When a single W adatom on Ta(110) with Cu in a quarter of its top layer is calculated with transition-state theory on r2SCAN+rVV10 (remark: not checked against measurements; the added element's arrangement is assumed), the site-to-site jump frequency per path along the easiest direction at 25 °C is 2.8e-13 s⁻¹, the site-to-site jump frequency per path along the easiest direction at 100 °C is 3.1e-08 s⁻¹, the site-to-site jump frequency per path along the easiest direction at 250 °C is 0.017 s⁻¹ and the site-to-site jump frequency per path along the easiest direction at 400 °C is 27 s⁻¹.

We ran rev-vdW-DF2 on an ordered monolayer of the carboxylic acid C5H10O2 (R-COOH → RCOO* + H*, R = butyl, H* on a surface anion) on α-Al₂O₃ (surface orientation (11̄02), no adsorbates) (4.11 molecules per nm², 1 per cell) (remark: this kind of calculation missed its lab check; such changes were mostly too negative) and found that its work function change upon coating (vacuum level shift, no band bending) is -1.47 eV.

When aqueous-phase scission of the titanium–oxygen bond in Ti(OH)F₂-OTi(OH)₃ (a molecular model for TiO₂) by H₃PO₄ (3 further explicit waters, etchant at 1 mol/L, an alternative to the lowest path found, a path on which the metal first binds the new group) is calculated with LC-ωPBE-D3(BJ)/SMD//B3LYP-D4 (remark: this method missed its lab check; the metal has fewer neighbors than in many solids, so may react far more easily than its film; the metal may hold too few waters; ωB97M-V's barriers on metals are below measured ones; forms with a further bridge, which can be much lower, were left out), the effective activation Gibbs energy at 25 °C (maximum rise above the lowest preceding minimum, reactants included) is 57.6 kJ mol⁻¹.

We ran ωB97M-V/SMD//B3LYP-D4 with no outer waters on the aqueous conversion of [Fe(C6H4O2)(OH)(H2O)2]⁻ (distorted trigonal bipyramidal, quintet, ligand bound by 2 phenolic O) to [Fe(C6H4O2)(OH)(H2O)]⁻ (tetrahedral, quintet, ligand bound by 2 phenolic O) (balanced by liquid water; ligand, in any protonation state: catecholate) (remark: not checked against measurements) and found that its standard Gibbs energy change (ΔG°, 25 °C) is 1.1 kJ mol⁻¹.

When a Co_B center in zincblende boron nitride (charge +1, spin 1/2, about Cs symmetry, nucleus: N with 3 B at 1.56 to 1.57 Å and 1 Co at 1.75 Å, 1.75 Å from the atom with the most spin, mean of 2 alike) is calculated with DD-PBE0 on HSE06 geometries, the ¹⁴N isotropic hyperfine coupling constant is -2.92 MHz, the axial part b of the ¹⁴N hyperfine interaction (A∥ = a_iso + 2b) is -3.35 MHz, the ¹⁴N quadrupole coupling constant e²qQ/h is 2.08 MHz and the net unpaired spin inside the atomic Voronoi polyhedron is -0.040 electrons.

When a Si vacancy near the interface of Si2N2O on Si(001) (5.2 Å into the Si from interface 1, at a site bonded to 4 Si) is calculated with TASK (remark: one site in one model; shallow levels aren't counted; a nearby site is lower; a lower state of another sort isn't counted), the q(EF = E_VBM), Si is 0.00 e and the equilibrium charge state at EF = EC in Si is -2 e.

We ran HSE06 on r2SCAN geometries on a Ga atom (bonded to 4 O at 1.85 to 1.92 Å) in amorphous Ga-Zn oxide (Ga:Zn = 5:1) (defect-free, quenched sample 8) (remark: such values missed their lab check; a learned potential made the glass) and found that its ⁷¹Ga quadrupole coupling C_Q (eQV_zz/h) is 10.2 MHz.

We ran r2SCAN meta-GGA on an O atom (bonded to 1 In, 1 Ga and 2 Zn; 3.50 Å from the defect) at two interstitial H from a split H2 (charge 0; as one H on metal and a hydroxyl; the metals nearest to either H are Zn at 1.7 Å, Zn at 1.8 Å, Zn at 2.2 Å, In at 2.6 Å and In at 2.8 Å) in non-crystalline In–Ga–Zn oxide with [In]:[Ga]:[Zn] = 2:1:3 (remark: such values missed their lab check; a learned potential made the glass; the sign means little, as η is near 1) and found that its oxygen-17 quadrupolar coupling C_Q is -1.97 MHz and its EFG asymmetry parameter η is 0.98.

We ran LDA on r2SCAN+rVV10 geometries on a shorted wurtzite-Al₀.₆₇Sc₀.₃₃N (0001) capacitor with Pt(111) as the lower and Pd(111) as the upper electrode (8 cation planes thick, ordered alloy with zigzag chains of the rarer cation, fcc Pt and fcc Pd strained to fit the film, abrupt single-domain model, polarized toward the top interface) (remark: the same calculation in HSE06 missed its lab check) and found that its EC − EF at the interface that the polarisation points away from is 1.47 eV, its Schottky barrier for electrons ΦBn (P toward the contact) is 1.47 eV, its Φp (P pointing away from the interface) is 1.27 eV and its Schottky barrier for holes ΦBp (P toward the contact) is 1.27 eV.

When rock salt ZnO with La on 12.5% of the cation sites and compensating vacancies on 6.25% of the cation sites (stress-free, one quasi-random Zn39La6O48 cell) is calculated with r2SCAN+rVV10 (remark: not checked against measurements), the a is 4.394 Å.

We ran HSE06 hybrid DFT on a Ru_Al center in wurtzite aluminum nitride (P6₃mc, #186) (charge -1, spin 1, about C3v symmetry, nucleus: N with 3 Al at 1.82 to 1.85 Å and 1 Ru at 2.12 Å, 2.12 Å from the atom with the most spin, mean of 3 alike) (remark: the ground state is unsure) and found that its ¹⁴N isotropic hyperfine coupling constant is 3.56 MHz, its axial part b of the ¹⁴N hyperfine interaction (A∥ = a_iso + 2b) is -1.37 MHz, its ¹⁴N quadrupole coupling constant e²qQ/h is 0.89 MHz, its EFG asymmetry parameter η is 0.03, its net unpaired spin inside the atomic Voronoi polyhedron is 0.102 electrons and its site-projected net spin of s character (PAW sphere) is 0.003 electrons.

When the elementary step CpH* → (Cp)* + H* over Cu(111) is calculated with rev-vdW-DF2 (remark: not checked against measurements), the reaction energy for separately adsorbed reactants and products is -0.39 eV.